Simulation summary

Compound, Symmetry, Functional, Remark, Result
corundum-type Mg4Nb2O9, -, r²SCAN, -, equilibrium crystal shape (ECS) elongation 1; flatness of the equilibrium crystal habit 1.13; area fraction of the dominant facet family in the Wulff shape 36 %; area-averaged γ of the equilibrium crystal shape (ECS) 1.28 J/m^2; formation energy of a 5-nanometer particle -2.891 eV/atom; Wulff shape sphericity Ψ 0.94
LaAg(CO3)2, C2/c, r2SCAN+rVV10, -, equilibrium crystal shape (ECS) elongation 1.38; flatness of the equilibrium crystal habit 1.04; area fraction of the dominant facet family in the Wulff shape 44 %; area-averaged γ of the equilibrium crystal shape (ECS) 0.59 J/m^2; formation energy of a 5-nanometer particle -1.896 eV/atom; Wulff shape sphericity Ψ 0.87
Sc6SeO12, R-3, r²SCAN, -, equilibrium crystal shape (ECS) elongation 1; flatness of the equilibrium crystal habit 1.11; area fraction of the dominant facet family in the Wulff shape 65 %; area-averaged γ of the equilibrium crystal shape (ECS) 1.08 J/m^2; formation energy of a 5-nanometer particle -3.096 eV/atom; Wulff shape sphericity Ψ 0.86
Y4MgS2, Cmcm, r²SCAN, -, equilibrium crystal shape (ECS) elongation 1.12; flatness of the equilibrium crystal habit 1.065; area fraction of the dominant facet family in the Wulff shape 51 %; area-averaged γ of the equilibrium crystal shape (ECS) 0.92 J/m^2; formation energy of a 5-nanometer particle -1.118 eV/atom; Wulff shape sphericity Ψ 0.90
NbVC, P3m1, r²SCAN, -, equilibrium crystal shape (ECS) elongation 1; flatness of the equilibrium crystal habit 1.07; area fraction of the dominant facet family in the Wulff shape 65 %; area-averaged γ of the equilibrium crystal shape (ECS) 2.57 J/m^2; formation energy of a 5-nanometer particle -0.238 eV/atom; Wulff shape sphericity Ψ 0.89
γ′-Cu3Al, -, r²SCAN, -, equilibrium crystal shape (ECS) elongation 1.08; flatness of the equilibrium crystal habit 1.01; area-averaged γ of the equilibrium crystal shape (ECS) 1.549 J/m^2; formation energy of a 5-nanometer particle -0.050 eV/atom; Wulff shape sphericity Ψ 0.93
Y7ScO12, C2/c, r2SCAN+rVV10, -, equilibrium crystal shape (ECS) elongation 1.01; flatness of the equilibrium crystal habit 1.01; area fraction of the dominant facet family in the Wulff shape 50 %; area-averaged γ of the equilibrium crystal shape (ECS) 1.22 J/m^2; formation energy of a 5-nanometer particle -3.753 eV/atom; Wulff shape sphericity Ψ 0.849
BaDy2O4, Pnma, r²SCAN, -, equilibrium crystal shape (ECS) elongation 1.13; flatness of the equilibrium crystal habit 1.05; area fraction of the dominant facet family in the Wulff shape 23 %; area-averaged γ of the equilibrium crystal shape (ECS) 1.08 J/m^2; formation energy of a 5-nanometer particle -3.477 eV/atom; Wulff shape sphericity Ψ 0.934
HfMnSb2, P-3m1, r²SCAN, -, equilibrium crystal shape (ECS) elongation 1; flatness of the equilibrium crystal habit 1.09; area fraction of the dominant facet family in the Wulff shape 51 %; area-averaged γ of the equilibrium crystal shape (ECS) 0.85 J/m^2; formation energy of a 5-nanometer particle -0.277 eV/atom; Wulff shape sphericity Ψ 0.91
β-Rb2CO3, -, r²SCAN, with most of the surface rearranged, equilibrium crystal shape (ECS) elongation 1.11; flatness of the equilibrium crystal habit 1.07; area-averaged γ of the equilibrium crystal shape (ECS) 0.284 J/m^2; formation energy of a 5-nanometer particle -1.837 eV/atom; Wulff shape sphericity Ψ 0.92
KGe3As3, Pnma, r2SCAN+rVV10, -, equilibrium crystal shape (ECS) elongation 1.03; flatness of the equilibrium crystal habit 1.7; area fraction of the dominant facet family in the Wulff shape 29 %; area-averaged γ of the equilibrium crystal shape (ECS) 0.53 J/m^2; formation energy of a 5-nanometer particle -0.137 eV/atom; Wulff shape sphericity Ψ 0.88
CrTe5, P2/m, r2SCAN+rVV10, -, equilibrium crystal shape (ECS) elongation 1.06; flatness of the equilibrium crystal habit 1.96; area fraction of the dominant facet family in the Wulff shape 38 %; area-averaged γ of the equilibrium crystal shape (ECS) 0.35 J/m^2; formation energy of a 5-nanometer particle -0.052 eV/atom; Wulff shape sphericity Ψ 0.86
Sc5SiS4, I4/m, r2SCAN+rVV10, -, equilibrium crystal shape (ECS) elongation 1; flatness of the equilibrium crystal habit 1.01; area-averaged γ of the equilibrium crystal shape (ECS) 0.886 J/m^2; formation energy of a 5-nanometer particle -1.764 eV/atom; Wulff shape sphericity Ψ 0.82
Hf3P, I-4, r²SCAN, -, equilibrium crystal shape (ECS) elongation 1.02; flatness of the equilibrium crystal habit 1; area fraction of the dominant facet family in the Wulff shape 12 %; area-averaged γ of the equilibrium crystal shape (ECS) 2.07 J/m^2; formation energy of a 5-nanometer particle -0.550 eV/atom; Wulff shape sphericity Ψ 0.99
RbSr3Pt8, R3m, r²SCAN, -, equilibrium crystal shape (ECS) elongation 1; flatness of the equilibrium crystal habit 1.226; area fraction of the dominant facet family in the Wulff shape 26 %; area-averaged γ of the equilibrium crystal shape (ECS) 1.01 J/m^2; formation energy of a 5-nanometer particle -0.613 eV/atom; Wulff shape sphericity Ψ 0.94
Fe3Zn2, P-1, r²SCAN, -, equilibrium crystal shape (ECS) elongation 1.07; flatness of the equilibrium crystal habit 1.042; area-averaged γ of the equilibrium crystal shape (ECS) 1.80 J/m^2; formation energy of a 5-nanometer particle 0.202 eV/atom; Wulff shape sphericity Ψ 0.95